First-principles data

Compound; Space group; Theory; Remark; Energy relative to the ordered P-4m2 structure [meV/atom]
Rb2CaMgSb2; I4mm; HSE06; -; 5.945
ordered AlAs0.75Sb0.25; I-42m, tetragonal; WC; -; -1.748
As2 Ga4 N1 P1; I-42m, tetragonal; GFN1-xTB (tight binding); -; 13.21
In4PAsSb2; Pmm2; PET-OMat-S (machine-learned potential); -; -2.712
Al1 Co2 Rh2 Ti2 Zn1; Imma, orthorhombic; HSE03; doubtful: it includes the strain energy of another functional's geometry; -5.726
Al2 Cu2 Hf2 Ir1 Pt1; P4mm, tetragonal; MS0; doubtful: it includes the strain energy of another functional's geometry; 86.11
Mg2CdZnTe4; Pmm2; HSE06; -; -2.426
Ir3 Ni1 Si2; Fmmm, orthorhombic; vdW-DF-cx; doubtful: it includes the strain energy of another functional's geometry; 12.82